According to rVV10, I(S) in orthorhombic germanium monosulfide (space group Pnma, No. 62) (1/16 substitution) has a substitution energy E_sub of 1.12 eV.
At the PBEsol level, Ga(Zn) in trigonal CdMg₃O₆Zn₂ (space group P31m, No. 157) (1/6 substitution) shows a substitution energy E_sub of -0.52 eV.
According to PBEsol, Cd(In) (site 1 of 2) in triclinic AlGa₂In₃P₆ (space group P1, No. 1) (1/9 substitution) has a substitution energy E_sub of 1.01 eV.
According to r2SCAN+D3(BJ)-ATM, Se(F) in orthorhombic FTa₂ (space group Fmmm, No. 69) (1/12 substitution) (remark: doubtful: it includes the strain energy of another functional's geometry) has a substitution energy E_sub of 2.55 eV.
According to revPBE, Cd(Al) (next to 8 Al, 1 Nb, 1 Ta and 2 Ti) in orthorhombic Al₉NbTaTi (space group Fmm2, No. 42) (1/27 substitution) (remark: doubtful: it includes the strain energy of another functional's geometry) has a substitution energy E_sub of 1.29 eV.
According to MACE-MPA-0 (machine-learned potential), Zn(Al) (6-fold site) in orthorhombic MgAl₂O₄ (magnesium aluminate) (space group Imma, No. 74) (1/8 substitution) has a substitution energy E_sub of 4.88 eV.
At the PBE level, S(Br) in matlockite-type BrFPb (1/8 substitution) (remark: doubtful: it includes the strain energy of another functional's geometry) shows a substitution energy E_sub of 2.42 eV.
At the SevenNet-l3i5 (machine-learned potential) level, Ge(P) in rhombohedral Al₄As₃P (space group R3m, No. 160) (1/4 substitution) shows a substitution energy E_sub of 1.53 eV.
At the MACE-MPA-0 (machine-learned potential) level, Li(Cu) in B2 CuPd (space group Pm3̄m, No. 221) (1/16 substitution) shows a substitution energy E_sub of -0.74 eV.
According to PBEsol, Sn substituting for N in zinc-blende GaN (space group F-43m) (1 in 27) (remark: doubtful: it includes the strain energy of another functional's geometry) has a substitution energy E_sub of 7.39 eV.
According to PBEsol, Ga substituting for C (site 2 of 2) in GeC3O8 (space group C2) (1 in 6) has a substitution energy E_sub of -1.51 eV.
According to r²SCAN, W(Mo) in rhombohedral HfLi₂MoO₆ (space group R3, No. 146) (1/4 substitution) (remark: doubtful: it includes the strain energy of another functional's geometry) has a substitution energy E_sub of -0.84 eV.
At the PBEsol level, O substituting for N (site 2 of 4) in YSc4GaN6 (space group P2/m) (1 in 12) shows a substitution energy E_sub of -3.27 eV.
At the PBEsol level, Zr substituting for Ti (next to 2 Ag, 4 Cu and 8 Ti) in Ti2AgCu (space group P4mm) (1 in 16) shows a substitution energy E_sub of 0.16 eV.
According to rev-vdW-DF2, N(Se) (site 1 of 3) in trigonal MoSSe₃W (space group P3m1, No. 156) (1/12 substitution) has a substitution energy E_sub of 1.16 eV.
At the AM05 level, O(N) in rhombohedral AlN₂Sc (space group R3̄m, No. 166) (1/14 substitution) (remark: doubtful: it includes the strain energy of another functional's geometry) shows a substitution energy E_sub of -2.24 eV.
According to PET-OMAD-S (machine-learned potential), C(N) (next to 3 Al and 1 Ga) in monoclinic AlGa₄N₃P₂ (space group Cm, No. 8) (1/9 substitution) has a substitution energy E_sub of 2.31 eV.
At the PBE level, Sn(P) (next to 3 Al and 1 In) in monoclinic Al₃As₂InP₂ (space group Pm, No. 6) (biaxial ε_∥ = +2.4% in (001) (parent hex. {0001}), 1/8 substitution) shows a substitution energy E_sub of 2.01 eV.
At the PBEsol level, Zr(Ta) in tetragonal NbRu₂Ta (space group P4/mmm, No. 123) (1/8 substitution) shows a substitution energy E_sub of -0.26 eV.
According to LDA, In(Sn) (4-fold site) in trigonal CSiSn (space group P3m1, No. 156) (1/8 substitution) (remark: doubtful: it includes the strain energy of another functional's geometry) has a substitution energy E_sub of 0.13 eV.
At the PBE level, Cd(Al) (6-fold site) in monoclinic Al₂N₆Sc₃Y (space group C2, No. 5) (1/6 substitution) shows a substitution energy E_sub of 4.09 eV.
According to LDA, Cd(Pb) in tetragonal Au₂Ca₂Pb (space group P4/mbm, No. 127) (1/6 substitution) has a substitution energy E_sub of 0.21 eV.
At the LDA level, Pb(Ga) (site 2 of 4) in trigonal Ga₄SSe₂Te (space group P3m1, No. 156) (1/16 substitution) (remark: doubtful: it includes the strain energy of another functional's geometry) shows a substitution energy E_sub of 1.55 eV.
At the rev-vdW-DF2 level, Sn(Sb) (site 2 of 2) in triclinic Sb₄Se₃Te₃ (space group P1̄, No. 2) (1/12 substitution) shows a substitution energy E_sub of -0.23 eV.